amorphous 48.6Al2O3·34.9La2O3·16.5ZrO2 by r2SCAN+rVV10 (remark: a learned potential made the glass) -> vibrational specific heat (harmonic, T = 500 K) 0.557 J/(g K), vibrational specific heat (harmonic, T = 600 K) 0.578 J/(g K)
amorphous Hf59Al36Zr5 oxide by r2SCAN+rVV10 (remark: a learned potential made the glass) -> vibrational specific heat (harmonic, T = 500 K) 0.413 J/(g K), vibrational specific heat (harmonic, T = 600 K) 0.430 J/(g K)